DFT results

With r2SCAN+rVV10, we obtain for Bi₂CuHfS₅ in Cmc2₁ an E_form of -0.78 eV atom⁻¹. Calculations on ZnAl₂Te₂Se₂ in C2 with r2SCAN+rVV10 yield an average Bader volume per Zn atom of 15.9 Å3, an average Bader volume per Al atom of 7.3 Å3, an average Bader volume per Te atom of 43.2 Å3 and an average Bader volume per Se atom of 36.6 Å3. Calculations on Ba₃Sr₂Cu in C2/m with DFT (r2SCAN) yield a magnitude of the Cu quadrupole coupling constant of 4.68 MHz and a highest ν_NQR(Cu) of 2.57 MHz. Calculations on Te₄O₉ in R-3 with r2SCAN+rVV10 shifted to the HSE06 gap yield a refractive index at 589 nm (E ⊥ c) of 2.30 and a c-axis refractive index at 589 nm of 2.05. Calculations on Ba₂CaB₆O₁₂ in R-3 with DFT (r2SCAN) yield a ΔE(VB1–VB2) of 0.11 eV. Calculations on CsPaCl₁₄ in P1 with r2SCAN+rVV10 yield an average QTAIM charge of Cs of 0.91 e, an average QTAIM charge of Pa of 2.66 e and an average QTAIM charge of Cl of -0.25 e. With DFT (r2SCAN), we obtain for NbFe₉Al₂ in P4/mmm a ħω_p of 2.96 eV, a root-mean-square Fermi velocity of 3.29 ×10⁵ m/s, a ρ_0 × λ of 21.0 ×10⁻¹⁶ Ω m², a smallest intraband plasma frequency of 2.38 eV, a largest principal value of ω_p of 3.22 eV and a figure of merit ρλ along the optimal transport axis of 17.8 ×10⁻¹⁶ Ω m². With DFT (r2SCAN), we obtain for ScGa in I4₁/amd a bare Drude plasma energy of 3.03 eV, a minimum Drude plasma frequency over polarization directions of 2.23 eV, a lowest volume plasmon energy E_p of 14.18 eV, a plasmonic figure of merit −ε′/ε″ at 633 nm of 0.36, a solar absorptivity of the opaque material of 47 % and a luminous transmittance T_lum for a 10 nm thin film of 40 %. Calculations on CsKSiTeSe2 in P-1 with r2SCAN+rVV10 yield an occupied Te 5s band center relative to the valence band maximum of -10.40 eV, a per-atom electron population of the occupied Te(5p) states of 4.5, an occupied Te 5p band center relative to the valence band maximum of -1.89 eV, a per-atom electron population of the occupied Se(4p) states of 4.9 and an occupied Se 4p band center relative to the valence band maximum of -1.45 eV. With DFT (r2SCAN), we obtain for V₁₂NiAl₃ in Pmmm an average QTAIM charge of V of 0.22 e, an average QTAIM charge of Ni of -1.48 e and an average QTAIM charge of Al of -0.38 e. Calculations on TlSc₂I₆ in C2/m with hybrid DFT (HSE06) yield a computed direct band gap of 1.17 eV and a computed E_gap with SO coupling of 1.10 eV. Calculations on Cs2CeThSe4 in P2/m with r2SCAN+rVV10 yield a net magnetization of 0.00 Bohr magnetons per atom. Calculations on Rb₂N₂Te in C2/c with r2SCAN+rVV10 yield a per-atom electron population of the occupied Rb(4p) states of 6.0, an occupied Rb 4p band center relative to the valence band maximum of -10.94 eV, a per-atom electron population of the occupied N(2p) states of 3.1, an occupied N 2p band center relative to the valence band maximum of -7.82 eV, a per-atom electron population of the occupied Te(5s) states of 1.8 and an occupied Te 5s band center relative to the valence band maximum of -8.65 eV. Calculations on Fe2Al3 in I4/mmm with DFT (r2SCAN) yield an ε″ (interband, 0.5 eV) of 25, an ε″ (interband, 0.75 eV) of 17, an ε″ (interband, 1 eV) of 15, an ε″ (interband, 1.25 eV) of 14, an ε″ (interband, 1.5 eV) of 21 and an ε″ (interband, 2 eV) of 16. Calculations on Li3MnPtO6 in C2 with r2SCAN shifted to the HSE06 gap yield a refractive index n at 589 nm for polarisation normal to (100) of 1.45, a c-axis refractive index at 589 nm of 1.98 and a refractive index for 589 nm light polarised parallel to the b-axis of 2.26. Calculations on Y₂Pt₄CuSb₃ in P-4m2 with DFT (r2SCAN) yield an E_form of -0.78 eV atom⁻¹.